Calculations on C15 EuRh2 (-2.4% biaxial strain in the (001) plane) with DFT-PBEsol yield a magnetic moment of 2.1 μB per atom.

With rev-vdW-DF2, we obtain for TaTiVHfS8 (P2/m) a magnetic moment of 0.1 μB per atom.